| Crystal | Space group | System | Theory | Remark | Result |
|---|---|---|---|---|---|
| (111) face of bare silver | - | ordered monolayer of the alcohol C8H18O (R-OH → RO* + ½ H2, R = octyl), 2-molecule cell, 5.56 molecules/nm² | optB88-vdW on rev-vdW-DF2 geometries | this kind of calculation missed its lab check; such changes were mostly too negative; noisy by about 0.05 eV | Φ<sub>coated</sub> − Φ<sub>uncoated</sub> -0.72 eV |
| the gas-phase dissociative ionization e⁻ + LaCp2(SH) → LaCp(SH) + Cp⁺ + 2 e⁻ | - | - | ωB97M-V//ωB97X-D3(BJ) | not checked against measurements | E<sub>th</sub> (thermochemical, 0 K) 12.89 eV |
| bare anatase (101) face of TiO<sub>2</sub> | - | band of the symmetric Mo-O stretch of O bonded to Mo and Ti (one mode per cell) at the reacting site after the step MoO2Cl* → MoO2* + Cl* (earlier: MoO2Cl2 dissociates at its bond to Cl), simulation cell of 1.2 nm² | rev-vdW-DF2 | the product may have lower forms | average length of the stretching bonds 1.807 angstrom |
| Ge–Si oxidation by H<sub>2</sub>O<sub>2</sub>(aq) in SiGe modeled as the Ge(SiH<sub>3</sub>)<sub>2</sub>(OH)-SiH<sub>3</sub> cluster | - | pathway other than the lowest located, oxidation via two or more elementary steps, 3 additional waters treated explicitly, 1 molar etchant | ωB97M-V/C-PCM//B3LYP-D4 | this method missed its lab check; rough, as a constrained structure stands in for a saddle; ωB97M-V's barriers for Ge and SiGe are far above those from measured etch rates | overall free-energy barrier ΔG‡ (25 °C, largest climb from the reactants or any earlier minimum) 82.4 kJ mol⁻¹ |
| unsupported slab model of β-Ga<sub>2</sub>O<sub>3</sub>(100) built from 6 cation layers of the C2/m crystal | - | indices on the 12.2×3.0×5.8 Å cell, (2×1) cell, no passivation, 1 substitutional Al on Ga per 35 Å² supercell, dopants at mid-slab | PBEsol on r2SCAN+rVV10 geometries | not checked against measurements | solution energy (taking up corundum and giving off β-Ga2O3) 0.053 eV per Al; vacuum-level step change abs(ΔE<sub>vac</sub>(doped) − ΔE<sub>vac</sub>(undoped)) 0.10 eV |
| nitrided SiO<sub>2</sub>/4H-SiC(11-20) | - | O atom (bonded to 1 C at 1.41 Å and 1 Si at 1.64 Å with an angle of 133°; bonded to the added C; 0.3 Å into the amorphous SiO2 from the interface) at C on Si's site (charge 0; 0.9 Å into the 4H-SiC from the interface) in a stack | HSE06 | one small model of the interface | IAO-derived net atomic charge q(O) in the ground state -0.66 e |
| amorphous indium-gallium oxide (1:5 In:Ga) | - | O atom (bonded to 3 Ga; 3.46 Å from the defect) at interstitial H (charge +1; as a hydroxyl; nearest metals Ga at 2.5 Å, Ga at 2.6 Å, In at 2.8 Å, Ga at 2.8 Å and In at 2.9 Å) | r2SCAN | not checked against measurements; a learned potential made the glass; without the cell's charged background, about 0.2 eV higher per unit of positive charge; with the core hole its sign may differ | initial-state O 1s core-level shift (CLS) from the mean O binding energy in the defect-free film -0.09 eV; defect-induced initial-state shift in the O 1s binding energy of the same atom -0.12 eV |
| B1-phase AlN with B occupying 8.33% and Y occupying 8.33% of cation sites | - | fully relaxed, single Al<sub>40</sub>B<sub>4</sub>Y<sub>4</sub>N<sub>48</sub> SQS | r2SCAN | the same calculation in HSE06 missed its lab check | theoretical bandgap (counting any defect levels) 3.38 eV |
| corundum (aluminum(III) oxide) | - | Zn–H defect pair (Zn<sub>Al</sub>–H<sub>i</sub>), charge -1, spin 1/2, about C3 symmetry, nucleus: Al with 6 O at 1.85 to 1.98 Å, 3.68 Å from the atom with the most spin, mean of 3 alike | r2SCAN on HSE06 geometries | this charge is never the stable one | ²⁷Al nuclear quadrupole coupling constant (NQCC) 1.96 MHz; Voronoi spin population of the atom 0.002 electrons |
| amorphous indium-gallium oxide (1:1 In:Ga) | - | O atom (of a hydroxyl; neighbours Ga at 2.03 Å (which has 5 O), Ga at 2.10 Å (5 O), In at 2.31 Å (6 O); H at 0.971 Å; 0.97 Å from the defect) at interstitial H (charge +1; as a hydroxyl; nearest metals Ga at 2.5 Å, In at 2.6 Å, Ga at 2.6 Å, Ga at 2.7 Å and In at 2.8 Å), 1 eV smearing, energy calibration from the experimental ZnO peak position | r2SCAN with half a core hole | such values missed their lab check; a learned potential made the glass; includes a lasting rearrangement of the glass | O K-edge absorption onset at a cross section of 0.25 Mb 533.70 eV; absorption-weighted mean photon energy ⟨E⟩ at the O K edge from 528 to 548 eV 540.41 eV; 1st peak energy in O K-XANES (of 2 peaks) 537.0 eV; O K-edge XAS peak position (peak 2 of 2) 542.8 eV |
| ordered In<sub>0.25</sub>Al<sub>0.75</sub>As | P-43m, no. 215 | Cu in an interstitial position (Cu<sub>i</sub>), ordered phase of the alloy | r2SCAN with HSE06 band edges | a lower state may be missing | highest stable defect charge state 1 e; minimum stable charge state -1 e |
| transition state of the gas-phase insertion Ti(N(CH3)2)2Cl2 + SiF2 → Ti(N(CH3)2)2(SiClF2)Cl | - | singlet PES | ωB97X-D3(BJ) | - | magnitude of the imaginary vibrational frequency 137 cm^-1; Hirshfeld partial charge summed over the first reactant's atoms 0.09 e |
| clean (110) surface of molybdenum | - | band of the C-H stretch of CH3 bonded to C (one mode per cell) at the reacting site after the step Pt(MeCp)Me3 → Pt(MeCp)Me2* + Me*, simulation cell of 1.1 nm² | PBEsol | not checked against measurements; other bonds also changed, which the equation doesn't show; the product may have lower forms | IR intensity per cell with the field normal to the surface 1.4 km/mol |
| tetragonal P42/nmc HfO<sub>2</sub> with Y substituting 3.12% of the cation sites and H substituting 1.56% of the anion sites | - | fully relaxed, single Hf<sub>31</sub>YO<sub>63</sub>H SQS | r2SCAN+rVV10 | - | mean atomic charge of Y from Bader analysis 2.23 e; mean atomic charge of Hf from Bader analysis 2.74 e; mean atomic charge of O from Bader analysis -1.37 e; mean atomic charge of H from Bader analysis -0.65 e |
| ordered Ga<sub>0.75</sub>Al<sub>0.25</sub>P | P-43m, no. 215 | substitutional Ru impurity at the Al site (Ru<sub>Al</sub>), alloy with ordered site occupancies, growth conditions best suited to forming the defect, μ_Ru − μ_Ru(elemental) = -0.7 eV, μ_Al − μ_Al(elemental) = -0.81 eV | r2SCAN with HSE06 band edges | not checked against measurements | ΔH<sub>f</sub> (E<sub>F</sub> = E<sub>VBM</sub> + E<sub>g</sub>/2) 2.34 eV |
| amorphous In-Zn oxide (In:Zn = 1:5) | - | In atom (bonded to 6 O at 2.10 to 2.32 Å), defect-free, quenched sample 6 | r2SCAN | such values missed their lab check, which had only other elements; a learned potential made the glass | ¹¹⁵In quadrupole coupling C_Q (eQV_zz/h) 177 MHz; electric-field-gradient (EFG) asymmetry η 0.45 |
| clean (111) surface of platinum | - | In atom (in C2H6In; bonded to 2 C, and to 3 Pt of the surface) of the adsorbed product of the step InMe3 → InMe2* + Me*, at a coverage of 0.94/nm² | r2SCAN ΔSCF on r2SCAN+rVV10 geometries | its lab check passed, but had no case like this; the program warned about the relaxation's electronic state; its calibration, in a metal, may not carry over; the product may have lower forms | binding energy of the In 3d5/2 photoemission line (zero at the Fermi level, calibrated using one measured line) 443.32 eV |
| TiN(111), with a full layer of NH in the places of the next N | - | surface N atom (bonded to H and 3 Ti, and to Al of the adsorbate; donating an H bond to N; 0.2 Å above the adsorbate-free surface's top heavy atom) beside intact adsorbed AlEt3, coverage 1.08 per nm² | r2SCAN+rVV10 | an idealized termination | N–H bond length 1.04 angstrom; length of the shortest nitrogen–titanium bond 2.11 angstrom; length of the longest nitrogen–titanium bond 2.24 angstrom; surface–adsorbate N–Al bond length 2.04 angstrom; H···N distance of the donated hydrogen bond 2.11 angstrom |
| triniobium aluminide (Nb<sub>3</sub>Al) | Pm-3n, no. 223 | free-standing (100) nanofilm (thickness 0.46 nm), 3 atomic planes, Al/Nb termination top and bottom, 300 K, I ∥ less conductive in-plane <100> axis, site-projected within atomic spheres | r2SCAN | magnetic here, unlike the bulk, perhaps spuriously; functionals differ widely on its moments | layer-resolved ballistic conductance fraction (layer 1 from the top, mixed Al–Nb plane) 34.9 %; ballistic conductance projected onto layer 2 from the top (Nb), normalised to the total 14.5 %; layer-resolved ballistic conductance fraction (layer 3 from the top, mixed Al–Nb plane) 50.7 % |
| amorphous gallium-zinc oxide (1:2 Ga:Zn) | - | Zn atom (bonded to 4 O at 1.84 to 2.24 Å), quenched sample no. 7, free of defects | HSE06 on r2SCAN geometries | such values missed their lab check; a learned potential made the glass | ⁶⁷Zn quadrupolar coupling constant C_Q 43.5 MHz |
| ferroelectric Pca2_1 Hf<sub>0.5</sub>Zr<sub>0.5</sub>O<sub>2</sub>(001) film sandwiched between O-terminated IrO<sub>2</sub>(100) electrodes under short-circuit conditions | - | 8 cation planes thick, ordered alloy, rutile IrO2 strained to fit the film, abrupt single-domain model, polarization counted from cubic fluorite, with 1/2 O added and 1/2 H added for each outermost cation at its top interface, polarized toward the top interface | LDA on r2SCAN+rVV10 geometries | not checked against measurements; the reference film became distorted at an interface; includes any change in the interface's reconstruction | reaction energy for hydroxylating the stoichiometric interface from O<sub>2</sub> and H<sub>2</sub> at 0 K, uncorrected -2.88 eV per OH added |
| (101) surface of α-cristobalite SiO<sub>2</sub> with 4.9 Q³ silanols/nm² | - | band of the bend of CH bonded to two C and Ir (the 4th highest in wavenumber of 8 such; one mode per cell) at the reacting site after the step O-H* + Ir(EtCp)(cod) → O-Ir(cod)* + EtCpH (cod = 1,5-cyclooctadiene), simulation cell of 1.6 nm² | PBEsol | such values missed their lab check in r2SCAN+rVV10; another conformer than in r2SCAN+rVV10; the product may have lower forms | vibrational frequency in the harmonic approximation 990 cm^-1 |
| the reaction cyclo[CH(SiI2)CHCHCHCH]* → cyclo[CH(SiI)CHCHCHCH]* + I* on Mo/Si-terminated tetragonal MoSi2(110) | - | - | RPBE//rev-vdW-DF2 | the saddle has no imaginary mode on a rigid slab | intrinsic activation energy of the surface step, from the adsorbed reactant 0.69 eV |
| aqueous cleavage of the Ga-O bond of Ga(OH)2(H2O)-OZn(OH)(H2O)2 (a cluster model of an oxide of In, Ga, Zn or Sn, such as IGZO or ITO) by OH⁻ | - | microsolvated by 3 additional H2O, c(etchant) = 1 mol/L, bond hydrolysis | PBE0-D3(BJ)/SMD//B3LYP-D4 | this method missed its lab check; the change with temperature is unreliable; the metal has fewer neighbors than in many solids, so may react far more easily than its film; the metal may hold too few waters; ωB97M-V's barriers on metals are below measured ones; forms with a further bridge, which can be much lower, were left out | log10 of the reaction rate per bond in 1/s from the Eyring equation at 80 °C with 1 M etchant 8.3 |
| MoSSe/MoSSe bilayer whose lower layer has its Se side up and upper layer its Se side down (S-Mo-Se then Se-Mo-S from the bottom), sliding from AbA BcB to AbA CaC | - | biaxial strain of +2%, stacking sequence read from the bottom up, capital letters denote anions | LDA | not checked against measurements; the LDA lacks long-range dispersion | interlayer binding energy 12.78 meV/Å² |
| amorphous mixed oxide of indium, gallium and zinc in the atomic proportions 2:1:2 | - | hydroxyl's H at interstitial H (charge -1; with two electrons trapped on metals) | r2SCAN | such values missed their lab check, which had only other elements; a learned potential made the glass; most sites may ionize in a larger cell; some sites aren't minima in HSE06; most sites include a lasting rearrangement of the glass; most sites are probably less stable than at charge +1 | mean magnitude of the ²H quadrupolar coupling constant C_Q over the 7 sites whose O is bonded to 2 In and 1 Zn 0.225 MHz; mean magnitude of the ²H quadrupolar coupling constant C_Q over the 6 sites whose O is bonded to 1 In and 2 Zn 0.259 MHz |
| reaction [Hf(OH)<sub>2</sub>(H<sub>2</sub>O)<sub>6</sub>]²⁺ + C<sub>3</sub>H<sub>6</sub>O<sub>3</sub> ⇌ [Hf(C<sub>3</sub>H<sub>4</sub>O<sub>3</sub>)(H<sub>2</sub>O)<sub>6</sub>]²⁺ + 2 H<sub>2</sub>O in aqueous solution | - | ligand, in any protonation state: L-lactate | r2SCAN-D4/SMD//B3LYP-D4 with 12 explicit outer waters | not checked against measurements, and ωB97M-V/SMD's mean absolute error on binding constants is 2.5 log units | log K<sub>eq</sub> at 25 °C 9.0 |
| Cl-terminated Ge(100)-(2×1) (one Cl per dimer atom) | - | Ru atom (in O4Ru; bonded to 4 O) of reacted RuO4 (inserted into a surface bond), at a coverage of 0.78/nm² | r2SCAN ΔSCF on r2SCAN+rVV10 geometries | not checked against measurements; other products may be lower; less sure, as electrons probably drifted into a level that the hole pulls down; less sure for a transition metal in a compound | Ru 3d5/2 binding energy shift relative to Ru bonded to 4 O in gas-phase RuO<sub>4</sub> -7.31 eV; final-state effect on the Ru 3d5/2 core-electron binding energy shift from Ru bonded to 4 O in gaseous RuO<sub>4</sub> -3.12 eV |
| diffusion of the interstitial N along the coincidence interface of Al3Sc(111) with two sheets of graphene | - | supercell with 3:16 surface unit cells, rotation angle 30°, in-plane strains in graphene of 1.8% and 1.8% | rev-vdW-DF2 | the same calculation in r2SCAN missed its lab check; an idealized interface | migration barrier along [10-1] 0.81 eV; migration barrier along [-12-1] 0.81 eV; lowest-direction migration energy relative to bulk -0.15 eV; migration barrier in the easiest direction minus the bulk's, plus the segregation energy -0.76 eV |
| hydroxylated monoclinic ZrO2(-111), with 4.5 bridging OH per nm² | - | reaction O-H* + (O)2Zr(NEtMe)2* → (O)3Zr(NEtMe)* + HNEtMe (later ligand exchange; following O-H* + Zr(NEtMe)4 → O-Zr(NEtMe)3* + HNEtMe and then O-H* + O-Zr(NEtMe)3* → (O)2Zr(NEtMe)2* + HNEtMe; the grafted Zr is bonded to four O of the surface), 1.33 nm² cell | rev-vdW-DF2//r2SCAN+rVV10 | not checked against measurements; may be largely strain; the initial surface has a lower form | reaction energy to the separated products 1.32 eV; reaction energy to the bound products, pre-desorption -0.11 eV |
| the aqueous reaction SiH(NH2)2(SiH3) + H2O2 → SiH(NH2)2(OSiH3) + H2O | - | undissociated molecules at 1 mol/L in pure water, no explicit solvent | LC-ωPBE-D3(BJ)/SMD//B3LYP-D4 | checked against only a few measurements | G(products) − G(reactants) at 25 °C -532.3 kJ mol⁻¹ |
| antipolar orthorhombic (Pbca) Hf0.5Zr0.5O2 with Al on 6.25% of the cation sites and P on 6.25% of the cation sites | - | stress-free, one quasi-random Hf14Zr14Al2P2O64 cell | r2SCAN+rVV10 | - | CN_eff(P) 4.0; average length of bonds to P 1.560 angstrom; CN_eff(O) 3.0; average length of bonds to O 2.039 angstrom |